First-principles data

Compound; System; Theory; Remark; Quadrupole coupling C_Q of ¹⁷O [MHz]
a-InGaZnO4 obtained at a quenching rate of 270 K ps⁻¹; O atom (bonded to 1 In, 1 Ga and 1 Zn at 1.91 to 2.04 Å), defect-free quenched configuration #3; HSE06 on r2SCAN geometries; "such values missed their lab check; a learned potential made the glass"; 5.81